Computed values

Compound & Space group & System & Method & Result \\
\hline
Y3IrO6 & R-3 & - & r²SCAN & rigidity modulus 37 GPa; Young's modulus E 99 GPa \\
HfMoSb$_4$ & No. 8 & - & r²SCAN+rVV10 & rigidity modulus 70 GPa; Young's modulus E 170 GPa \\
Tl$_2$MoF$_5$ & No. 15 & - & HSE & volume per atom 19.2 A^3/atom \\
kagome-staircase Mn$_3$V$_2$O$_8$ & - & - & the RPA on the spins' coupling (on r²SCAN+U's orbitals) & FM stabilisation energy in the random-phase approximation (RPA) -23 meV per magnetic atom \\
CaAl2Si2-type BaMg$_2$As$_2$ & No. 164 & - & r²SCAN & E$_f$ -1.15 eV per atom \\
ordered Mg$_{0.8}$Zn$_{0.2}$Se & No. 160 & - & r²SCANh & volume per atom 25.5 A^3/atom \\
MgMn$_6$Sn$_6$ & No. 191 & - & r²SCAN & B$_0$ 63 GPa \\
InMo3Se3 & P63/m & - & r²SCAN & rigidity modulus 20 GPa; Young's modulus E 52 GPa \\
Ba$_3$Y$_2$O$_6$ & No. 139 & - & r²SCAN & net magnetic moment μ 0.00 μ_B/atom \\
Ca3(TeO3)2Br2 & C2/m & - & derived from diffusion Monte Carlo on cohesion (with LDA's fixed nodes) and from the RPA on formation and cohesion (on r²SCAN's orbitals) & amount by which the random phase approximation underestimates the cohesive energy 0.19 eV per atom \\
Fe2Co3Al & P-3m1 & transition: Curie & r²SCAN linear response & linear-response mean-field estimate of the Curie point 2539 K; Curie-Weiss temperature from linear response 2174 K; spin-wave bandwidth (linear response) 1324 meV; linear-response spin-wave stiffness constant 718 meV Å² \\
double perovskite Cs$_2$NaYF$_6$ & - & gap: HSE06, wavelength: 193, thickness: 500 & r²SCAN+rVV10 & computed Kane energy at the minimum direct band gap 8.31 eV \\